Computed values

Al4SbAs3 (No. 31), (1 0 0) face / r²SCAN+rVV10 / E_surf: 0.82 J/m²
Zn2PbN (No. 194), (10-12) face / r²SCAN / E_surf: 0.38 J/m²
Pr2Fe2O3Te2 (No. 139), (0 0 1) face / r²SCAN / E_surf: 0.73 J/m²
W3MoRe2C6 (No. 174), (11-21) face / r²SCAN / E_surf: 3.70 J/m²
LiNi2Sn (No. 225), (3 3 1) face, NM calculation / r²SCAN / E_surf: 1.19 J/m²
MnBeB3 (No. 11), (1 1 1) face, NM calculation / r²SCAN / E_surf: 2.43 J/m²
RbAuZn2 (No. 160), (10-17) face / r²SCAN / E_surf: 0.52 J/m²
Si5As2 (Cmcm), (100) surface / r²SCAN / E_surf: 0.90 J/m²
Ca3HfSi2O9 (No. 14), (0 1 1) face / r²SCAN / E_surf: 1.27 J/m²
Ca3Mg3Al4C4O4 (R-3m), (0001) surface / r²SCAN / E_surf: 1.35 J/m²
WC-type hafnium monosulfide, (10-12) face / r²SCAN / E_surf: 1.74 J/m²
KMo4O6 (No. 127), (3 1 0) face / r²SCAN / E_surf: 1.42 J/m²
Li2MgSiTe4 (I-4), (100) surface / r²SCAN / E_surf: 0.36 J/m²
Sc8MgRu12Sn3 (No. 139), (1 1 0) face / r²SCAN / E_surf: 2.00 J/m²
NiW2S4F2 (No. 164), (0001) face / r²SCAN / E_surf: 0.04 J/m²
SiTe2O8 (No. 13), (1 1 0) face / r²SCAN / E_surf: 1.08 J/m²
Au4WO5 (No. 82), (3 3 2) face / r²SCAN+U / E_surf: 0.40 J/m²
CsTaI6 (No. 15), (1 3 3) face / r²SCAN+rVV10 / E_surf: 0.17 J/m²
NbNOF6 (No. 146), (10-10) face / r²SCAN+rVV10 (remark: perhaps lowered by a distortion) / E_surf: 0.14 J/m²
PF3 (P63mc), (10-12) surface / r²SCAN+rVV10 / E_surf: 0.14 J/m²
NaCdSb (Pbca), (011) surface / r²SCAN / E_surf: 0.43 J/m²
AuScS2 (No. 62), (1 0 0) face / r²SCAN / E_surf: 0.39 J/m²
epsilon1-tricopper germanide (No. 59), (0 0 1) face / r²SCAN / E_surf: 1.04 J/m²
Sc3C4 (P4/mcc), (100) surface / r²SCAN / E_surf: 1.47 J/m²
Ti2Co4BeSi (I41/amd), (101) surface / r²SCAN / E_surf: 2.84 J/m²
Zr9S2 (No. 14), (0 0 1) face / GGA-PBEsol (remark: perhaps lowered by a distortion) / E_surf: 1.60 J/m²
MgInAlSnSb4 (I-4), (103) surface / r²SCAN / E_surf: 0.57 J/m²
BiCuOSe (bismuth copper selenium oxide) (No. 129), (1 0 0) face / r²SCAN+rVV10 / E_surf: 0.70 J/m²
ZnIn2Ga2As4Te (No. 160), (11-26) face / r²SCAN+rVV10 / E_surf: 0.84 J/m²
ZnSb2 (No. 61), (2 1 0) face / r²SCAN / E_surf: 0.33 J/m²
AgMg2InSe4 (No. 8), (1 0 0) face / r²SCAN+rVV10 (remark: may be polar) / E_surf: 0.56 J/m²
Ti4Nb3Al (No. 229), (3 1 0) face / r²SCAN / E_surf: 2.13 J/m²